Q: What does r²SCAN give for Ga₂Te₅ (I4/m) (sheared by +3.6% between the [001] and [110] axes)?
A: The mean distance to the nearest neighbour is 2.702 Å, the shortest distance from Ga to its first shell of neighbours is 2.644 Å and the longest distance from Ga to its first shell of neighbours is 2.657 Å.